Calculated properties

crystal	method	result
silver(111) bonded to vanadium nitride (001)	r2SCAN+rVV10	ideal work of separation (W_sep) 1.39 J/m2; adhesion work (no more than twice the surface energy of the metal) 1.39 J/m2; Young's contact angle 83.0 degrees; interfacial distance 2.50 Å
cubic trimolybdenum silicide (111)/hexagonal dihafnium sulfide (0001) stack	r2SCAN+rVV10	separation work 4.87 J/m2; shortest film–substrate distance 2.63 Å; work function of Mo₃Si minus that of Hf₂S 0.0269 eV
fcc platinum(111)/hexagonal nickel arsenide (101̄1) stack, lattice match 4	r2SCAN+rVV10	separation work 3.13 J/m2; shortest film–substrate distance 2.38 Å; work function of Pt minus that of NiAs 1.15 eV
trigonal silicon ditelluride (0001)/tetragonal titanium aluminide (101) stack	r2SCAN+rVV10	separation work 1.91 J/m2; shortest film–substrate distance 2.56 Å; work function of SiTe₂ minus that of TiAl 0.607 eV